DFT results

| Compound | System | Method | Remark | Average adsorption energy E_ads per H₂O molecule, referenced to the clean slab (negative if favourable) [eV] |
|---|---|---|---|---|
| free-standing ZrO₂ slab (parent phase: polar orthorhombic Pca21, orientation: (100), cation layers: 6) | polarization along c, H₂O adsorbed on both sides, 4 per side per 26 Å² surface cell | HSE06 on r2SCAN+rVV10 geometries | the same calculation in r2SCAN+rVV10 missed its lab check; the bare film is only metastable | -0.826 |